When Ti₂WB₂ (space group No. 65) (partner: Cu(111)) is calculated with DFT (r2SCAN), the work of adhesion to Cu(111) by r2SCAN is 3.30 J/m². We ran DFT (r2SCAN) on NbP (space group No. 109) and found that its work of adhesion to Cu(111) by r2SCAN is 2.73 J/m² and its wetting ratio with Cu(111) by r2SCAN is 0.87. We ran DFT (r2SCAN) on Sc₂Ti₁₃Re₄Os₂B₁₈ (space group No. 65) (partner: Cu(111)) and found that its work of adhesion to Cu(111) by r2SCAN is 3.65 J/m² and its wetting ratio with Cu(111) by r2SCAN is 1.16.